DFT results

Crystal  Symmetry  System  measured  Theory  Result
(211)-oriented Zr5Al3 surface  I4/mcm  -  Zr5Al3 (phase not stated): work function 3 eV (1550 K, approximate)  DFT-r2SCAN  vacuum work function 3.41 eV
AgGa2AsSe2  I-4m2  Vac_Ag defect  -  the study of a defect in DD-RSH-CAM (with r2SCAN+rVV10's lattice and size correction)  DD-RSH-CAM acceptor ionisation energy of the defect, measured from the valence band edge 0.03 eV; DD-RSH-CAM energy separation between the deepest defect level and the nearer of the VBM and CBM 0.03 eV
Y5Hg3  P63/mcm  -  -  r2SCAN+rVV10  E_f -0.45 eV/atom
LaSm3  P63/mmc  -  -  DFT-r2SCAN  shear modulus G 18 GPa; elastic modulus 45 GPa